First-principles data

Crystal	Space group	Theory	Depth of the n-type pinning level below the bottom of the conduction band [eV]	p-type doping limit above the VBM [eV]
Bi6WO12	R-3	the study of doping limits (r2SCAN+rVV10, against HSE06's band edges)	1.10	0.91
Rb3OI	P6_3/mmc	the study of doping limits (r2SCAN+rVV10, against HSE06's band edges)	-0.48	-0.07
α-AlO(OH)	-	the study of doping limits (r2SCAN, against HSE06's band edges)	3.52	1.00
PtO2	P63mc	the study of doping limits (r2SCAN+rVV10, against HSE06's band edges)	-0.34	-0.96